Calculated properties

rev-vdW-DF2 run on monoclinic Cs3Rb3Au4I2 (C2/m) finished: ΔH_mix relative to Cs3Au2I (Immm) and Rb3Au2I (Immm) = 3.196 meV atom⁻¹